Simulation summary

Compound  Space group  Case  Method  Remark  Result
Ti2Cu3Ni  Cmmm  -  optB88-vdW  -  density of electronic states g(E) within roughly 0.2 eV on either side of the Fermi level 1.163 states/eV per atom
CdHg$_4$Se$_2$Te$_3$  I$\bar{4}$m2, tetragonal  -  r2SCAN  -  average volume per atom 33.1 Å³ per atom
AgCdS$_4$TlZn  Aem2, orthorhombic  -  PET-OMat-S+D3(BJ) (machine-learned potential)  -  arithmetic mean of the Voigt and Reuss shear moduli 16.42 GPa; Young's modulus (Voigt–Reuss–Hill average) 45.09 GPa; max. Γ phonon freq. (computed cell) 305.6 cm⁻¹; energy relative to the ordered I$\bar{4}$ structure 3.833 meV per atom; Poisson's ratio ν$_H$ in the Hill approximation 0.373; polycrystalline P-wave velocity 3.864 km s⁻¹
AlAs$_7$Ga$_2$In$_4$  C2, monoclinic  (001) biaxial strain, ε = +0.8%  HSE06  -  d$_{max}$ from In to its first coordination shell 2.649 angstrom; strain perpendicular to the (001) plane -0.616 %
Hf6ScGaN  F-43m  -  MVS  -  density of electronic states g(E) within roughly 0.2 eV on either side of the Fermi level 1.058 states/eV per atom
Li$_{14}$Mn$_2$O$_9$  P$\bar{3}$, trigonal  (0001) biaxial strain, ε = +2%  r2SCAN  -  average volume per atom 9.5 Å³ per atom
Pb$_4$SSnTe$_4$  I4mm, tetragonal  -  PET-OMat-S (machine-learned potential)  -  formation energy per atom -0.39 eV per atom
Cs$_2$F$_6$Pt  P$\bar{3}$m1, trigonal  -  r2SCAN  -  average volume per atom 18.6 Å³ per atom
AgInSeTe  R3m, rhombohedral  (0001) biaxial strain, ε = +1.2%  LAK  -  density of electronic states g(E) within roughly 0.2 eV on either side of the Fermi level 0.236 states/eV per atom
GeMgMn$_2$O$_6$  R3, rhombohedral  -  M06-SX  -  net magnetization 0.20 μ_B/atom
tetragonal lithium aluminum selenide (LiAlSe2)  I-42d  -  PBEsol  -  formation energy per atom -1.05 eV per atom
InGaAlAs3  I4mm  -  vdW-DF-cx  doubtful: it includes the strain energy of another functional's geometry  formation energy per atom -0.11 eV per atom
Ga$_5$In$_2$Sb$_7$  R3m, rhombohedral  -  PET-OMat-S+D3(BJ) (machine-learned potential)  -  average volume per atom 30.5 Å³ per atom
Eu$_3$MgPt$_4$  P4/mmm, tetragonal  -  PET-OMat-S (machine-learned potential)  without LO-TO splitting  maximum zone-center phonon frequency (no LO-TO splitting) 249 cm⁻¹
In$_5$Ni$_2$Zr  I4/mmm, tetragonal  (001) biaxial strain, ε = +1%  LAK  -  density of electronic states g(E) within roughly 0.2 eV on either side of the Fermi level 0.365 states/eV per atom
GeSiTi  Amm2, orthorhombic  (010) biaxial strain, ε = -0.75%  HSE06  -  calculated energy gap 0.00 eV